| Compound | Symmetry | Case | Theory | Remark | Result |
|---|---|---|---|---|---|
| ZrTi₃Si₄ | Pm | - | PBE | - | shortest Ti nearest-neighbour distance 2.575 angstrom; maximum distance from Ti to its first-shell neighbors 2.863 angstrom |
| strontium titanium trioxide (SrTiO₃) | P4mm | at p = 6 GPa | PBEsol | doubtful | shortest Ti nearest-neighbour distance 1.924 angstrom |
| ZrTi3O8 | Cm | - | PBEsol | - | shortest Ti nearest-neighbour distance 1.887 angstrom; maximum distance from Ti to its first-shell neighbors 2.067 angstrom |
| HfZrTi₂O₈ | Pm | - | PBEsol | - | shortest Ti nearest-neighbour distance 1.780 angstrom; maximum distance from Ti to its first-shell neighbors 1.976 angstrom |